the N₂H₄* → NH₂NH* + H* step on the (0001) facet of Ru precovered with 2.9 TMM per nm² (1.02 nm² cell, tmm: trimethylenemethane) was studied in harmonic transition-state theory on RPBE//rev-vdW-DF2 (remark: the reactant is unbound in this method, so this means little), where its log10(kf/s⁻¹) at 200 °C equals 7.9, its log10(kf/s⁻¹) at 300 °C equals 9.0 and its log10(kf/s⁻¹) at 400 °C equals 9.8. Within harmonic transition-state theory on RPBE//rev-vdW-DF2, the surface reaction Al(N(CH₃)₃)_ads → Al_ads + N(CH₃)₃_ads on Al/Ru-terminated RuAl(110) is found to have a log10(kf/s⁻¹) at 200 °C of 4.0, a log10(kf/s⁻¹) at 300 °C of 5.6, a log10(kf/s⁻¹) at 400 °C of 6.7 and a log10(k_rev/s⁻¹) at 300 °C, per site at unit coverages of 10.9. the reaction Rh(MeCp)(chd)* → Rh(chd)* + (MeCp)* on Rh(111) precovered with 1.3 (MeCp) per nm² (1.57 nm² cell, chd: 1,3-cyclohexadiene) was studied in harmonic transition-state theory on optB88-vdW//rev-vdW-DF2 (remark: the same calculation in rev-vdW-DF2 missed its lab check on clean surfaces' barriers; the saddle is mainly another motion than the bond's breaking; may be too fast, as any rise to the separated fragments isn't counted), where its log10(kf/s⁻¹) at 200 °C equals 5.5, its log10(kf/s⁻¹) at 300 °C equals 6.5 and its log10(kf/s⁻¹) at 400 °C equals 7.3. Within harmonic transition-state theory on RPBE//rev-vdW-DF2, the reaction Cu(dmap)2* → Cu(CH3N(CH3)CH2C(CH3)O)(dmap)* + H* on Al-terminated θ-CuAl2(001) precovered with 16.4 H per nm² (1.83 nm² cell, dmap: 1-dimethylamino-2-propoxide) (remark: the surface itself rearranges; a bond is so stretched that an adsorbate may be little more than its pieces; the layer rearranges into a higher form than its reference, and a lower one may exist; an adsorbed state may be short-lived; it may split as it lands; the saddle has no imaginary mode on a rigid slab; may include a further rebuilding of the surface; may be too fast, as any rise to the separated fragments isn't counted) is found to have a log10(kf/s⁻¹) at 200 °C of -7.6, a log10(kf/s⁻¹) at 300 °C of -4.0 and a log10(kf/s⁻¹) at 400 °C of -1.5. Within harmonic transition-state theory on r²SCAN+rVV10//rev-vdW-DF2, the elementary step (CH₃)₃CNH₂* + O* ⟶ (CH₃)₃CNH* + OH* on O-precovered Mo(110) at 10.7 O per nm² (1.12 nm² cell) (remark: the same calculation in rev-vdW-DF2 missed its lab check on clean surfaces' barriers; the layer has a lower arrangement that the search missed; the layer rearranges into a higher form than its reference, and a lower one may exist; may be too fast, as any rise to the separated fragments isn't counted) is found to have a log10 of the forward rate constant in s⁻¹ at 200 °C, per site at unit coverages of 2.0, a log10 of the forward rate constant in s⁻¹ at 300 °C, per site at unit coverages of 3.8 and a log10 of the forward rate constant in s⁻¹ at 400 °C, per site at unit coverages of 5.1. Within harmonic transition-state theory on RPBE//rev-vdW-DF2, Ir(acac)(CO)₂(a) → Ir(CH₃C(O)CC(CH₃)O)(CO)₂(a) + H(a) over Ir(111) with 3.7 nm⁻² of preadsorbed NH (1.61 nm² cell, acac: acetylacetonate) (remark: the layer has a lower arrangement that the search missed; the barrier may be far too high, as the path may not begin at the reactant's lowest pose; the search may have missed a lower arrangement of the layer; may be too fast, as any rise to the separated fragments isn't counted) is found to have a log10(kf/s⁻¹) at 200 °C of -2.6, a log10(kf/s⁻¹) at 300 °C of 0.1, a log10(kf/s⁻¹) at 400 °C of 1.9 and a decadic logarithm of the reactive sticking coefficient at 300 °C in the absence of blocking by the layer of -15.7. Within harmonic transition-state theory on r²SCAN+rVV10//rev-vdW-DF2, the reaction Al(CH3CH(CH2)CH3)(Me-amd)* → Al(Me-amd)* + CH3CH(CH2)CH3* on Al/Cu-terminated η2-CuAl(001) (axes b < c < a) (Me-amd: N,N'-dimethylacetamidinate) (remark: the same calculation in rev-vdW-DF2 missed its lab check on barriers; a much lower path may exist) is found to have a log10(kf/s⁻¹) at 200 °C of -1.4, a log10(kf/s⁻¹) at 300 °C of 1.8, a log10(kf/s⁻¹) at 400 °C of 4.0 and a log10(k_rev/s⁻¹) at 300 °C, per site at unit coverages of 8.3. Within harmonic transition-state theory on rev-vdW-DF2, the reaction CHCHN* → C2H2* + N* on Al-terminated NiAl(100) (remark: this method missed its lab check on barriers; a much lower path may exist) is found to have a log10(kf/s⁻¹) at 200 °C of -4.8, a log10(kf/s⁻¹) at 300 °C of -1.7, a log10(kf/s⁻¹) at 400 °C of 0.6 and a log10(k_rev/s⁻¹) at 300 °C, per site at unit coverages of -4.8. SiBr₃_ad → SiBr₂_ad + Br_ad on the (010) facet of ScSi terminated by both Sc and Si (axis lengths c < a < b) was studied in harmonic transition-state theory on RPBE//rev-vdW-DF2 (remark: further bonds break past the saddle), where its log10(kf/s⁻¹) at 200 °C equals 12.1, its log10(kf/s⁻¹) at 300 °C equals 12.1, its log10(kf/s⁻¹) at 400 °C equals 12.2 and its log10(k_rev/s⁻¹) at 300 °C, per site at unit coverages equals 0.5. Within harmonic transition-state theory on rev-vdW-DF2, the reaction Ti(N(CH3)2)2Cl2* → Ti(CH3NCH2)(N(CH3)2)Cl2* + H* on Al-terminated Al3Ti(110) precovered with 17.1 H per nm² (1.4 nm² cell) (remark: this method missed its lab check on clean surfaces' barriers; the layer rearranges into a higher form than its reference, and a lower one may exist; the barrier may be far too high, as the path may not begin at the reactant's lowest pose; the search may have missed a lower arrangement of the layer; the barrier may be too low, as DFT didn't follow the whole path; may be too fast, as any rise to the separated fragments isn't counted) is found to have a log10(kf/s⁻¹) at 200 °C of 0.5, a log10(kf/s⁻¹) at 300 °C of 2.6 and a log10(kf/s⁻¹) at 400 °C of 4.1. Within harmonic transition-state theory on r²SCAN+rVV10//rev-vdW-DF2, the Langmuir–Hinshelwood step SiCH₃* + H* → CH₄* + Si* on Co/Si-terminated CoSi₂(110) (remark: the same calculation in rev-vdW-DF2 missed its lab check on barriers) is found to have a log10 of the forward rate constant in s⁻¹ at 200 °C, per site at unit coverages of -10.9, a log10 of the forward rate constant in s⁻¹ at 300 °C, per site at unit coverages of -6.7, a log10 of the forward rate constant in s⁻¹ at 400 °C, per site at unit coverages of -3.7 and a log10(k_rev/s⁻¹) at 300 °C, per site at unit coverages of -0.8. the reaction MoOCl₄* → MoCl₄* + O* on Si-terminated tetragonal MoSi₂(112) precovered with 6.5 CH₃ per nm² (1.24 nm² cell) was studied in harmonic transition-state theory on rev-vdW-DF2 (remark: this method missed its lab check on clean surfaces' barriers; the surface itself rearranges; the layer rearranges into a higher form than its reference, and a lower one may exist; an adsorbed state may be short-lived; the layer has a lower arrangement that the search missed; the saddle has no imaginary mode on a rigid slab; may include a further rebuilding of the surface; may be too fast, as any rise to the separated fragments isn't counted), where its log10(kf/s⁻¹) at 200 °C equals -2.8, its log10(kf/s⁻¹) at 300 °C equals 0.1 and its log10(kf/s⁻¹) at 400 °C equals 2.1. the surface reaction Al(N(CH₃)₂)3Cl(ads) → Al(N(CH₃)₂)3(ads) + Cl(ads) on Ni₂Al₃(101̄1) with Al termination was studied in harmonic transition-state theory on r²SCAN+rVV10//rev-vdW-DF2 (remark: the same calculation in rev-vdW-DF2 missed its lab check on barriers), where its log10(kf/s⁻¹) at 200 °C equals 4.9, its log10(kf/s⁻¹) at 300 °C equals 6.5, its log10(kf/s⁻¹) at 400 °C equals 7.6 and its log10(k_rev/s⁻¹) at 300 °C, per site at unit coverages equals 1.2. the reaction SiH2Cl2* → SiH2Cl* + Cl* on Si-terminated MnP-type RhSi(011) (axes b < a < c) precovered with 4.4 PF3 per nm² (1.58 nm² cell) was studied in harmonic transition-state theory on optB88-vdW//rev-vdW-DF2 (remark: the same calculation in rev-vdW-DF2 missed its lab check on clean surfaces' barriers), where its log10(kf/s⁻¹) at 200 °C equals -4.4, its log10(kf/s⁻¹) at 300 °C equals -1.7, its log10(kf/s⁻¹) at 400 °C equals 0.2, its log10(k_rev/s⁻¹) at 300 °C, per site at unit coverages equals -2.8 and its decadic logarithm of the reactive sticking coefficient at 300 °C in the absence of blocking by the layer equals -13.8.